Simulation summary

compound	space group	functional	computed least direct gap [eV]
Lu2CuPS2	C2/m	HSE06 hybrid DFT	1.02